Simulation summary

At the DFT-HSE06 level, LiBe<sub>2</sub>AlTe<sub>4</sub> in I-42m, No. 121 shows a theoretical direct band gap of 2.85 eV.